When C3 Hf1 V2 in Immm, orthorhombic is calculated with PET-OMat-S (machine-learned potential), the polycrystalline shear wave velocity is 4.235 km/s and the Debye temperature from elastic constants is 646.0 K.
We ran Stillinger-Weber (force field) on ordered Zn₀.₆Cd₀.₄S₀.₈Se₀.₂ in Cm, monoclinic and found that its polycrystalline shear wave velocity is 2.715 km/s and its Debye temperature from elastic constants is 320.2 K.
When B4 Hf1 Mg1 in Immm, orthorhombic is calculated with PET-MAD-S 1.6 (machine-learned potential), the polycrystalline shear wave velocity is 4.507 km/s and the Debye temperature from elastic constants is 690.8 K.
We ran SevenNet-0 (machine-learned potential) on ordered Na₀.₂₅Li₀.₇₅I in Pm-3m, cubic and found that its polycrystalline shear wave velocity is 1.455 km/s and its Debye temperature from elastic constants is 156.8 K.
When ordered Na₂AgSb₀.₅As₀.₅ in Amm2, orthorhombic is calculated with PET-MAD-S 1.6 (machine-learned potential), the polycrystalline shear wave velocity is 1.929 km/s and the Debye temperature from elastic constants is 219.7 K.
When scandium aluminate in R3c, rhombohedral is calculated with rigid-ion Morse (force field), the polycrystalline shear wave velocity is 5.173 km/s and the Debye temperature from elastic constants is 795.9 K. Experiment gives ScAlO3 (perovskite, Pnma) a transverse speed of sound of 5.72 km/s (isotropic aggregate).
When Br1 In2 P1 in Pmn2₁, orthorhombic is calculated with GGA-PBEsol, the polycrystalline shear wave velocity is 1.628 km/s and the Debye temperature from elastic constants is 181.0 K.
When B4 Hf1 Ta1 in Immm, orthorhombic is calculated with PET-OMat-S (machine-learned potential), the polycrystalline shear wave velocity is 4.416 km/s and the Debye temperature from elastic constants is 682.2 K.
We ran PET-OMat-S (machine-learned potential) on Al10 In1 N12 Y1 in P-1, triclinic and found that its polycrystalline shear wave velocity is 5.686 km/s and its Debye temperature from elastic constants is 886.9 K.
We ran PET-OMat-S (machine-learned potential) on Hf4 N6 Ti1 Zr1 in C2/m, monoclinic and found that its polycrystalline shear wave velocity is 3.462 km/s and its Debye temperature from elastic constants is 508.8 K.
We ran GGA-PBEsol on ordered AlP₀.₅As₀.₅ in Pmn2₁, orthorhombic and found that its polycrystalline shear wave velocity is 3.722 km/s and its Debye temperature from elastic constants is 442.3 K.
When F6 K5 Rb1 in C2/m, monoclinic is calculated with GGA-PBEsol, the polycrystalline shear wave velocity is 2.468 km/s and the Debye temperature from elastic constants is 305.2 K.
When ordered Sn₀.₁₂₅Si₀.₃₇₅Ge₀.₅ in P-43m, cubic is calculated with r2SCAN meta-GGA, the polycrystalline shear wave velocity is 3.486 km/s and the Debye temperature from elastic constants is 403.5 K.
When Cd2 Hg3 Te6 Zn1 in P1, triclinic is calculated with Stillinger-Weber (force field), the polycrystalline shear wave velocity is 1.568 km/s and the Debye temperature from elastic constants is 163.4 K.
We ran AM05 on Cl2 I2 Tl2 Zn1 in P2₁, monoclinic and found that its polycrystalline shear wave velocity is 0.957 km/s and its Debye temperature from elastic constants is 99.21 K.
We ran rigid-ion Morse (force field) on Ba2 O9 Sn3 Sr1 in P-3m1, trigonal and found that its polycrystalline shear wave velocity is 3.651 km/s and its Debye temperature from elastic constants is 502.5 K.